Simulation summary

Sm<sub>2</sub>Au<sub>2</sub>CdH<sub>2</sub> [P4/mbm, #127]
functional: DFT (r2SCAN)
theoretical density: 10.55 g/cc
total DOS at the Fermi energy: 0.515 per eV per atom

LiAlSiI<sub>4</sub>Br<sub>4</sub> [P2<sub>1</sub>3, #198]
functional: DFT (r2SCAN)
theoretical density: 3.55 g/cc
energy relative to competing phases: 37 meV/atom
E<sub>coh</sub>: 2.79 eV/atom

BaPd [Cmcm, #63]
functional: r2SCAN+rVV10
theoretical density: 6.80 g/cc
energy relative to competing phases: -5 meV/atom
E<sub>coh</sub>: 3.90 eV/atom
total DOS at the Fermi energy: 0.15 per eV per atom

Rb<sub>2</sub>NaPdF<sub>6</sub> [I4/mmm, #139]
functional: DFT (r2SCAN)
theoretical density: 4.40 g/cc
energy relative to competing phases: -18 meV/atom
E<sub>coh</sub>: 3.69 eV/atom
experiment: density = 4.38 g/cm³ (tetragonal, 298 K, X-ray)